DFT results

Crystal & Space group & Theory & Direct optical absorption coefficient α at λ = 589 nm [per μm] \\
\hline
trigonal LaRhIrO$_6$ & P$\bar{3}$1c, trigonal & r2SCAN shifted to the HSE06 gap & 18 \\
monoclinic BaAgAuF₆ & C2, no. 5 & r2SCAN shifted to the HSE06 gap & 13 \\
orthorhombic Rb$_3$AuSi$_4$ & Pmmn, orthorhombic & r2SCAN shifted to the HSE06 gap & 23 \\
tetragonal NaScTe$_4$ & P4/nbm, tetragonal & r2SCAN+rVV10 shifted to the HSE06 gap & 21 \\